Calculated properties

Calculations on the reaction B-O + HBr → B-Br + H-O of one molecule with one B-O bond in BPSG with an atomic ratio B:P:Si = 3:2:14 (modeled as Si28B6P4O75) (at one 1.38 Å bond picked for a low transition state, with the attacked B bonded to 3 O, and the leaving O to 1 B and 1 Si at an angle of 127° to the bond) with r2SCAN+rVV10 (remark: this method missed its lab check on reaction energies; the glass is a bond-switching model) yield a ΔG_rxn (25 °C, each gas at 1 bar) of 0.61 eV, a ΔG_rxn (400 °C, each gas at 1 bar) of 1.16 eV and a ΔG_rxn (900 °C, each gas at 1 bar) of 1.86 eV.
With HSE06 on r2SCAN geometries, we obtain for a Ga atom (bonded to 4 O; 3.40 Å from the defect) at interstitial H (charge -1; as H on metal; nearest metals Ga at 1.7 Å, In at 2.1 Å, Ga at 2.5 Å, Ga at 3.1 Å and Ga at 3.4 Å) in non-crystalline In-Ga oxide of metal composition In:Ga = 1:2 (remark: such values missed their lab check; a learned potential made the glass; usually not the lowest form at this charge) a ⁷¹Ga quadrupolar coupling constant C_Q of 16.8 MHz.
With r2SCAN+rVV10, we obtain for an isolated Ta adatom on the bare InP(110) surface (remark: this method missed its lab check on barriers; a lower site may have been missed; the adatom is metastable, as it's lower once it enters or rearranges the surface; it may sink or react before it hops; it lies within the top layers, so is no ordinary adatom) a ΔE_hop, easy direction of 1.756 eV.
With DD-RSH-CAM, we obtain for the point defect Pd_i in rutile GeO2 (remark: a lower state may be missing; less sure for a partly filled d or f shell; the host's gap may be too wide; this method missed its lab check) a (1+/0) CTL above the VBM of 4.35 eV and a (1+/0) CTL below the CBM of 0.84 eV.
With r2SCAN on HSE06 geometries, we obtain for the point defect Ni_Al in AlN (charge -1, spin 1, about Cs symmetry, nucleus: Al with 4 N at 1.83 to 1.91 Å, 3.13 Å from the atom with the most spin, mean of 2 alike) a quadrupole coupling constant CQ(²⁷Al) of -4.85 MHz and a spin density integrated over the atom's Voronoi cell of -0.001 electrons.
Calculations on the reaction Mo(CH2CHCH2)Cp(CO)2* → MoCp(CO)2* + CH2CHCH2* on Mo(110) precovered with 9.1 CO per nm² (1.75 nm² cell) with harmonic transition-state theory on optB88-vdW//rev-vdW-DF2 (remark: the same calculation in rev-vdW-DF2 missed its lab check on clean surfaces' barriers; the barrier may be far too high, as the path may not begin at the reactant's lowest pose; any barrier to entering the layer is left out; may be too fast, as any rise to the separated fragments isn't counted) yield a log10 of the reactive sticking probability at 300 °C, assuming no blocking by the layer of 0.0.
With a mean-field microkinetic model on RPBE//rev-vdW-DF2 (worse than guessing on published processes), we obtain for a thermal ALD process for MoSi2 with a MoBr4 dose, then a SiH3N(CH3)2 dose, on Mo/Si-terminated tetragonal MoSi2(110) (doses: 10 Pa for 2 s then 100 Pa for 10 s, with 5 s purges) (remark: this model missed its lab check; growth from the precursor alone may be false; saturation is unsure, as dense layers rebuild the surface) a T_min of the ALD window (scan range 50–400 °C) of 175 °C and a top of the ALD temperature window over a 50 to 400 °C sweep of 250 °C.
With DFT-LDA, we obtain for rock-salt AlN co-doped with 25 at.% Mg and 25 at.% Sn (cation basis) (stress-free, one quasi-random Al24Mg12Sn12N48 cell) (remark: not checked against measurements) an a of 4.238 Å.
With r2SCAN+rVV10, we obtain for V_O near the SiO2/Si0.5Ge0.5(001) interface, Si0.5Ge0.5 strained to Si (2.0 Å into the amorphous SiO2 from interface 1, total charge 0, reaction: Si-Si + HF → Si-F + H-Si) (remark: one path at one site in one model; an end point may not be fully relaxed; not checked against measurements) an initial-state energy relative to the isolated neutral site and gas-phase HF of -0.38 eV.
Calculations on the dissociation of adsorbed SiHCl3 into adsorbed SiCl3 and H on the N-covered, Si-terminated Mo3Si(110) surface (11.8 N nm⁻²) (1.35 nm² cell) with harmonic transition-state theory on RPBE//rev-vdW-DF2 (remark: the surface itself rearranges; the layer rearranges into a lower form than its reference; the layer has a lower arrangement that the search missed; counts from the reactant's rearranged layer; may include a further rebuilding of the surface; the reactant is unbound in this method, so this means little) yield a log₁₀ of the forward rate constant kf (s⁻¹) at 200 °C of 6.7, a log₁₀ of the forward rate constant kf (s⁻¹) at 300 °C of 7.6 and a log₁₀ of the forward rate constant kf (s⁻¹) at 400 °C of 8.3.
Calculations on gaseous GeF4(PMe3) (name: tetrafluoro(trimethylphosphine)germanium) with G0W0@ωB97X-D3(BJ)//ωB97X-D3(BJ) (remark: not checked against measurements) yield a binding energy of the occupied level numbered 14 from the HOMO, degenerate sets counted once of 23.8 eV, a binding energy of the occupied level numbered 15 from the HOMO, degenerate sets counted once of 25.8 eV, a binding energy of the occupied level numbered 16 from the HOMO, degenerate sets counted once of 35.4 eV and a binding energy of the occupied level numbered 17 from the HOMO, degenerate sets counted once of 36.2 eV.
With ωB97X-D3(BJ), we obtain for the transition state of the gas-phase silylation Ni(CH2CHCH2)Cp + SiHCl3 → Ni(SiCl3)Cp + CH3CHCH2 (triplet path) an absolute value of the imaginary frequency of 984 cm-1, a length of the extra nickel-hydrogen bond connecting the two reaction partners of 1.60 Å, a Mayer bond order (MBO) of the additional Ni–H bond linking the reactants of 0.38, a net charge of the first reactant fragment from Hirshfeld population analysis of 0.14 e and a summed atomic spin populations Σρ_spin of the reactant 1 fragment of 1.95.
Calculations on the band of the O-H stretch of weakly hydrogen-bonded OH bonded to Si (the lower in wavenumber of 2 such; 3 modes per cell) at the reacting site before the step O-H* + Hf(OiPr)4 → O-Hf(OiPr)3* + iPrOH on SiO2(101) (α-cristobalite, 4.9 single silanols/nm²) (1.6 nm² cell) with r2SCAN+rVV10 yield an average bond length for the stretching mode of 0.968 Å, a Cartesian harmonic force constant k coupling the two atoms along their bond of 47.1 eV/Å² and a hydrogen-to-oxygen distance in the hydrogen bond of 2.30 Å.
With HSE06 + transition-state theory with r2SCAN prefactors, we obtain for the molecular N2 interstitial defect in amorphous InGaO (In/Ga = 2/1) (mean over sites beside voids) (remark: a learned potential made the glass; not checked against measurements; a lower hop is often missed; one hop doesn't show how mobile it is) a common logarithm of the N2 jump rate over the lowest barrier, per second, 100 °C, charge state 0 of -17.0, a common logarithm of the N2 jump rate over the lowest barrier, per second, 250 °C, charge state 0 of -8.5 and a common logarithm of the N2 jump rate over the lowest barrier, per second, 400 °C, charge state 0 of -3.9.
With RPBE at r2SCAN's lattice, we obtain for N_P-H_i in GaP (charge -1, C2v symmetry) (remark: the cell may be too small) a ⟨d(H–Ga)⟩ (defect H, 2 neighbors, 64-site cell, 1 k-point) of 1.803 Å and a ⟨d(N–Ga)⟩ (defect N, 2 neighbors, 64-site cell, 1 k-point) of 2.007 Å.
With RPBE + dilute-defect thermodynamics with r2SCAN vibrations, we obtain for the point defect Al_i in Al2Ca [No. 227] (Al-Al dumbbell on Al's site, lowest such form found) (remark: not checked against measurements) a log₁₀ of the thermal-equilibrium defect concentration per lattice site at 400 °C at exact stoichiometry of -17.0, a log10 of the equilibrium defect concentration per lattice site at 400 °C with 0.2 at.% excess Al of -15.1 and a log10 of the equilibrium defect concentration per lattice site at 400 °C with 0.2 at.% excess Ca of -19.4.
Calculations on the metathesis reaction CoCl2 + SiH2Cl2 → CoHCl + SiHCl3 in the gas phase with transition-state theory with Eckart tunneling on CCSD(T)//ωB97X-D3(BJ) (remark: not checked against measurements; its basis overbinds saddles with such heavy atoms, so the barrier is probably too low) yield a decadic logarithm of the reaction rate constant in cm³ per molecule per second at 100 °C in the high-pressure limit of -21.2, a decadic logarithm of the reaction rate constant in cm³ per molecule per second at 200 °C in the high-pressure limit of -19.6, a decadic logarithm of the reaction rate constant in cm³ per molecule per second at 300 °C in the high-pressure limit of -18.6 and a decadic logarithm of the reaction rate constant in cm³ per molecule per second at 400 °C in the high-pressure limit of -17.8.
Calculations on Si on Hf's site next to W on Hf's site in monoclinic HfO2 [P21/c] (net spin 1 μB at charge +1 and 2 μB at charge 0, in a metastable form at charge +1) with DD-r2SCAN (remark: the carrier changes its orbital on the way; such barriers missed their lab check, and real ones can be far lower) yield a classical electron trapping barrier from configuration-coordinate potential energy curves, defect charge +1 before capture of 1.04 eV and a Marcus activation energy for electron capture by the defect in charge state +1 of 1.02 eV.
With RPBE on r2SCAN geometries, we obtain for W_Ru in a-Ru50Ti50 (mean over sites) (remark: the same calculation in r2SCAN missed its lab check; a learned potential made the glass; sites were chosen for an easy hop of the host's atom) an activation energy of the vacancy hop relative to that of Ru itself (difference in barriers minus vacancy binding) of 0.11 eV.
With r2SCAN meta-GGA, we obtain for V_O+S near the SiO2-on-Si(001) interface (model 2) (0.8 Å into the Si from interface 1) (remark: one site in one model; not checked against measurements) a passivation reaction energy (negative if exothermic) exchanging atoms with orthorhombic S8 (Fermi level at mid-gap of Si) of -1.23 eV and a passivation reaction energy (negative if exothermic) from H2S, releasing H2, Fermi level at mid-gap of Si of -0.95 eV.
With HSE06 on r2SCAN geometries, we obtain for an O atom (of a hydroxyl; neighbours In at 2.19 Å (which has 6 O), In at 2.20 Å (4 O); H at 0.992 Å; 0.99 Å from the defect) at interstitial H (charge -1; as a hydroxyl; nearest metals In at 2.7 Å, In at 2.8 Å, In at 2.8 Å, In at 3.0 Å and In at 3.0 Å) in amorphous In-Ga-Zn oxide (In:Ga:Zn = 10:1:1) (remark: such values missed their lab check; a learned potential made the glass; metals trap two of the electrons, and in HSE06 such forms are almost never as stable as charge +1; includes a lasting rearrangement of the glass; the sign means little, as η is near 1) a NQCC C_Q for ¹⁷O of 5.13 MHz and a η (EFG) of 0.90.
Calculations on one NH3 molecule in hydrogenated amorphous silicon carbonitride (SiCN:H) with 21% H (modelled as Si46N32C26H28) (at one cell's bottleneck, in a ring of 7 Si, 2 C and 5 N atoms, centred 1.33 Å from the nearest atom of the undisturbed glass, closest contact H to H 1.70 Å) with rev-vdW-DF2 on r2SCAN+rVV10 geometries (remark: not checked against measurements; the glass is a bond-switching model; bonds of the glass change; for the intact gas, which may also react with the glass; counted from a lower form of the glass; a lower path may be missing) yield an activation energy for permeation, from the gas phase to the top of the easiest path through the glass of 2.55 eV and a diffusion barrier (highest point on the lowest-barrier path through the glass, relative to the lowest-energy site) of 3.09 eV.
Calculations on a C atom (bonded to H and 2 C, and to Ta of the surface) of intact adsorbed pyridine on clean (110) surface of tantalum (coverage 0.81 per nm²) with RPBE ΔSCF on r2SCAN+rVV10 geometries (remark: its lab check passed, but had no case like this) yield a binding energy of the C 1s photoemission line (zero at the Fermi level, calibrated using one measured line) of 284.52 eV.
With HSE06 on r2SCAN geometries, we obtain for C substituting for Ge at an undissociated screw dislocation in Ge [No. 227] (Burgers vector 1/2⟨110⟩, line along ⟨110⟩, core structure: glide set, reconstructed with a double period, one defect per 16.1 Å of line) (remark: the same calculation in r2SCAN missed its lab check in Si; an electronic state is unsure) a binding energy to the dislocation (positive = attractive) at a Fermi level 0.17 eV above the VBM of 0.28 eV and a binding energy to the dislocation (positive = attractive) at a Fermi level 0.42 eV above the VBM of 0.28 eV.
Calculations on the gas-phase ligand exchange WH2Cl3 + AlH3 → WH3Cl2 + AlH2Cl with collision theory for hard spheres 5 Å across (remark: not checked against measurements; no saddle was found, and the real rate may be far lower; the pair may be trapped as a complex) yield a log10 of an upper bound on the high-pressure-limit rate coefficient in cm³ molecule⁻¹ s⁻¹ at 100 °C of -9.4, a log10 of an upper bound on the high-pressure-limit rate coefficient in cm³ molecule⁻¹ s⁻¹ at 200 °C of -9.3, a log10 of an upper bound on the high-pressure-limit rate coefficient in cm³ molecule⁻¹ s⁻¹ at 300 °C of -9.3 and a log10 of an upper bound on the high-pressure-limit rate coefficient in cm³ molecule⁻¹ s⁻¹ at 400 °C of -9.2.
Calculations on an O atom (bonded to C, and to 2 Ga of the surface) of intact adsorbed HCOOH on clean β-Ga2O3(010) slab (coverage 0.73 per nm²) with PBEsol ΔSCF on r2SCAN+rVV10 geometries (remark: not checked against measurements; the surface is metastable, as it has a lower form; at best metastable, as a reacted form is lower; a bond of the surface opens) yield a ΔBE(O 1s) vs. O bonded to C in HCOOH(g) of -1.44 eV.
With LC-ωPBE-D3(BJ)/SMD//B3LYP-D4, we obtain for the aqueous cleavage of the Si-O bond of Si(OSiH3)3-OH (a cluster model of SiO2) by water (helped by F⁻) (3 further explicit waters, etchant at 1 mol/L, associative path) (remark: this method missed its lab check) a reactant-complex free energy at 25 °C, referenced to the free reactants of 20.8 kJ/mol, a free energy of TS1 with respect to the isolated reactants at 25 °C (Si–O formation with 2 H transfers) of 72.3 kJ/mol, a Gibbs free energy at 25 °C of adduct intermediate Int1 referenced to the infinitely separated reactants of 62.0 kJ/mol, a G_rel of the 2nd TS (2 H transfers, T = 25 °C, zero at isolated reactants) of 69.7 kJ/mol, a Gibbs free energy change from the separated reactants to the second intermediate, an adduct, at 25 °C of 58.1 kJ/mol and a G(TS3, Si-O breaking) − ΣG(isolated reactants) at 25 °C of 60.7 kJ/mol.
With HSE06 on r2SCAN geometries, we obtain for an O atom (of a hydroxyl; neighbours In at 2.13 Å (which has 6 O), In at 2.16 Å (6 O); H at 0.992 Å; 0.99 Å from the defect) at interstitial H (charge +1; as a hydroxyl; nearest metals In at 2.6 Å, In at 2.7 Å, In at 3.0 Å, In at 3.1 Å and In at 3.1 Å) in non-crystalline In-Zn oxide of metal composition In:Zn = 2:1 (remark: such values missed their lab check; a learned potential made the glass; includes a lasting rearrangement of the glass; the sign means little, as η is near 1) a NQCC C_Q for ¹⁷O of -4.88 MHz and a η (EFG) of 0.99.
With HSE06 on r2SCAN geometries, we obtain for an O atom (bonded to 2 In and 1 Ga; 2.89 Å from the defect) at an O vacancy (charge +2; the missing O was bonded to 4 In; nearest metals In at 2.2 Å, In at 2.5 Å, In at 2.6 Å, In at 2.7 Å and In at 3.1 Å) in In-Ga-Zn oxide (amorphous, 3:1:1 metal atomic ratio) (remark: such values missed their lab check; a learned potential made the glass) a NQCC C_Q for ¹⁷O of 5.43 MHz.
With optB88-vdW//rev-vdW-DF2, we obtain for the reaction Ta(CH3O)4N* → Ta(CH3O)4* + N* on N-terminated ε-TaN(10-11) (remark: this method puts whole depositions too far uphill) a ΔrE for separately adsorbed species of -0.19 eV.
Calculations on rupture of the silicon–oxygen bond of the low-k organosilicate model compound Si(CH3)F2-OSiH3 by the HF2⁻ anion in an aqueous medium (3 further explicit waters, etchant at 1 mol/L, an alternative to the lowest path found, associative path) with DLPNO-CCSD(T)/CBS//B3LYP-D4 plus ωB97M-V/SMD solvation (remark: this method missed its lab check; the vibrations don't confirm a saddle) yield an overall free-energy barrier ΔG‡ (25 °C, largest climb from the reactants or any earlier minimum) of 54.5 kJ/mol.
Calculations on (V_O + H) near the interface of GaN(0001) with overlying Al2O3 (4.8 Å into the amorphous Al2O3 from interface 1, the Ga face, (0001), of GaN against Al2O3) with HSE06 hybrid DFT (remark: one site in one model; a metastable level; includes a wider rearrangement of the stack; this method missed its lab check) yield an Et − Ev (0/-1), GaN of 3.02 eV.